We ran DFT-PBE on Sr₂TiHfO₆ (space group Amm2) (remark: doubtful) and found that its hole effective mass m_h* harmonically averaged over directions is 1.393 m_e.